Calculated properties

1. monoclinic K3Ag2 [C2/c]: phonons alone in r2SCAN, at 300 K r2SCAN electron mean free path at 300 K 11.2 nm
2. MgGa2S4 [Fd-3m], bands: hse06, direction: fastest, kelvin: 600, field: 100, length: 50: ensemble Monte Carlo (on r2SCAN's valleys corrected by HSE06) maximum of the electron velocity–field curve at 600 K 0.94 10⁷ cm/s, field required for 90% of maximum electron velocity at 600 K 220 kV/cm, electron v_d at 100 kV/cm, 600 K 0.44 10⁷ cm/s, average electron energy at 100 kV/cm and 600 K 0.098 eV, mean electron velocity over the first 50 nm of travel (E = 100 kV/cm, T = 600 K) 0.43 10⁷ cm/s, electron drift mobility in the field direction from Monte Carlo simulation at 600 K 47 cm²/Vs
3. monoclinic Co6NiCuB4(100) surface [Pm]: r2SCAN surface formation energy 2.8 J/m2
4. monoclinic HfZrTa2O9 [Pm]: HSE06 theoretical band gap E_g 3.9 eV
5. cubic Ba3AgBi4O12 [Im-3m]: r2SCAN, from the optical spectrum intraband plasma frequency 3.94 eV
6. rhombohedral In3Al2BiSb4 [R3m], wavelength: 980, thickness: 1000, diameter: 20, bias: 1, gap: HSE06, bands: hse06: a photodiode's simulation (drift-diffusion, with HSE06's gap and carriers and r2SCAN's spectrum) photodiode cut-off frequency 44.62 GHz, QE at 980 nm 94 %, bandwidth × quantum efficiency 41.74 GHz, saturation photocurrent density 3675.4 A/cm²
7. orthorhombic CaCu2Ga [Pna21]: r2SCAN volumetric mass density 5.71 g cm⁻³, decomposition energy (negative if stable) 6 meV per atom, atomisation energy per atom 3.48 eV/atom, density of states at the Fermi energy 0.28 per eV per atom
8. HfMn [Pm-3m]: r2SCAN magnetic moment 1.2 Bohr magnetons per atom
9. rhombohedral Y4CON2 [R-3m]: PBEsol bulk modulus K 150 GPa
10. trigonal AgBiSnSeS2 [P3m1]: r2SCAN+rVV10 magnetic moment 0.0 Bohr magnetons per atom
11. KAg3Au2 [P6/mmm], (10-10) surface: r2SCAN work function 2.7 eV
12. orthorhombic CaPbTi2O6 [Pmn21]: r2SCANh, of the electrons alone, at long wavelengths birefringence Δn 0.063, optical index n 2.427
13. cubic Ti2CoCu [Fm-3m]: r2SCAN largest atom-resolved magnetic moment 1.56 Bohr magnetons, magnetisation μ_0M 0.01 T, abs((N_↑ − N_↓)/(N_↑ + N_↓)) at E_F 52 %, energy gain of the FM state over the most stable alternative spin configuration 112 meV per magnetic atom
14. trigonal MgHfTe2IBr [P3m1]: r2SCAN+D4 bulk modulus K 20 GPa
15. rhombohedral Ag2CrIO6 [R3]: HSE06 theoretical E_g^dir 2.04 eV
16. In3As2P [Imm2], wavelength: 850, thickness: 1500, diameter: 30, bias: 3, gap: HSE06, bands: hse06: a photodiode's simulation (drift-diffusion, with HSE06's gap and carriers and r2SCAN+rVV10's spectrum) photodiode cut-off frequency 36.46 GHz, QE at 850 nm 100 %, bandwidth × quantum efficiency 36.40 GHz, saturation photocurrent density 4539.2 A/cm²
17. monoclinic titanium(III) borate (TiBO3) [C2/c]: r2SCAN+U volumetric mass density 3.73 g cm⁻³
18. orthorhombic ordered Ge0.25Si0.75C [Pmn21]: HSE06 theoretical E_g^dir 3.49 eV, bandgap calculated with spin–orbit coupling (SOC) 3.23 eV, volumetric mass density 3.99 g cm⁻³, decomposition energy (negative if stable) 100 meV per atom
19. TlNbO3 [Fd-3m], (331) surface: r2SCAN (remark: perhaps lowered by a distortion) surface formation energy 0.7 J/m2
20. tetragonal WRe [P4/nmm]: PBEsol magnetic moment 0.0 Bohr magnetons per atom
21. rhombohedral PbPoS3 [R3c]: HSE06 with spin-orbit coupling HSE06 spin-splitting energy ΔE at the CBM 83 meV, linear spin-splitting coefficient at the conduction band minimum (HSE06) 1.08 eV Å, HSE06 Rashba fraction of the CBM spin texture 100 %, HSE06 single-axis weight of the spin polarisation at the bottom of the conduction band 50 %, overall weight of one spin axis in the CB-edge spin texture with the HSE06 hybrid functional 50 %, valley splitting at the valence band maximum (HSE06) 0.000 meV
22. Ti2GaB2 [P-6m2]: PBEsol modulus of elasticity in shear 137 GPa, E 324 GPa
23. (SF3)(BF4) [Pnma]: r2SCAN+rVV10 volumetric mass density 2.64 g cm⁻³, decomposition energy (negative if stable) -33 meV per atom, atomisation energy per atom 4.12 eV/atom
24. cubic LaPd4Au(111) surface [F-43m]: r2SCAN surface formation energy 1.2 J/m2
25. MgSnO2F2 [Pmmm]: r2SCAN ΔE_f -2.8 eV/atom
26. TlLaSiO4 [P212121]: r2SCAN volumetric mass density 7.13 g cm⁻³, decomposition energy (negative if stable) 17 meV per atom, atomisation energy per atom 6.03 eV/atom
27. triclinic Cd2In3GaGe2N8 [P1]: r2SCAN volumetric mass density 6.76 g cm⁻³, decomposition energy (negative if stable) 11 meV per atom, atomisation energy per atom 3.80 eV/atom
28. LiZrNiIn [F-43m]: HSE06 theoretical band gap E_g 0.8 eV
29. antiperovskite Sc3InN [Pm-3m]: r2SCAN r2SCAN square-wire resistivity ρ (w = 8 nm, T = 300 K) 49.3 μΩ-cm
30. orthorhombic Cd2Zn3InGa4As5S5 [Pmm2], carriers: holes: HSE06 (remark: or more) maximum effective mass of holes over all directions with the HSE06 hybrid functional 50 m_0
31. MgTi(BO3)2 [R-3], (10-17) surface: r2SCAN+U surface formation energy 1.0 J/m2
32. tetragonal Sr2ZnF2(103) surface [I4/mmm]: r2SCAN work function 2.6 eV